r²SCAN run on Co5Hg (space group Cmmm) finished: density of states N(E) averaged over approximately E_F ± 0.2 eV = 0.767 states/eV per atom, spin polarisation in the vicinity of the Fermi level = -65.79 %, Voigt–Reuss–Hill shear modulus = 45.44 GPa, modulus of elasticity (Hill average) = 124.7 GPa, highest spin magnetic moment among all atomic sites = 1.966 μ_B, Poisson's ratio ν_H in the Hill approximation = 0.372
HISS run on YbAs (space group Fm-3m) finished: density of states N(E) averaged over approximately E_F ± 0.2 eV = 0.936 states/eV per atom, mean Fermi speed = 5.174 10⁵ m/s
PET-MAD-S 1.6 (machine-learned potential) run on MoPd7 (space group I4/mmm) finished: mean atomic volume = 15 Å³ per atom
TPSS run on WAu3 (space group Pmmn) (remark: doubtful: it includes the strain energy of another functional's geometry) finished: formation energy from the elements = 0.5 eV atom⁻¹
rVV10 run on Nb2Ta2S7Te (space group Pm), in the Nb2Re2S7Te lattice finished: calculated E_gap = 0.0 eV
SevenNet-l3i5 (machine-learned potential) run on LaNiAl (space group C2/m) finished: B_0 = 59 GPa
PBEsol run on Pt6AgAu (space group P4/mmm), (001) plane strained biaxially by +1.5% finished: density of states N(E) averaged over approximately E_F ± 0.2 eV = 0.928 states/eV per atom, half-trace of the in-plane stress tensor (compression negative) = 2.833 GPa
LDA run on HfSiO4 (space group Cmmm) finished: formation energy from the elements = -3.3 eV atom⁻¹ [experimental value: HfSiO4 (hafnon (zircon structure), I41/amd): formation enthalpy -2050.6 kJ/mol (298 K, drop solution calorimetry)]
PET-OMat-S (machine-learned potential) run on Mn2SiGe (space group P21) (remark: without LO-TO splitting) finished: top zone-centre optical mode = 404 cm⁻¹
LAK run on TaVSi (space group P4/nmm) finished: density of states N(E) averaged over approximately E_F ± 0.2 eV = 0.531 states/eV per atom
SCAN+rVV10 run on VCrB2 (space group Amm2), (001) plane strained biaxially by +2.25% finished: density of states N(E) averaged over approximately E_F ± 0.2 eV = 0.530 states/eV per atom, mean Fermi speed = 3.592 10⁵ m/s
PBEsol run on WNi3 (space group P63/mmc) finished: formation energy from the elements = -0.1 eV atom⁻¹